{"compound": "an O vacancy in amorphous InGaZnO4 (cooled at 3 K/ps)", "system": "168-atom sample no. 5", "method": "HSE06 (relaxed in HSE06)", "remark": "a learned potential made the glass; not checked against measurements", "percolation barrier for migration, referenced to the deepest site, charge +2 [eV]": 1.57}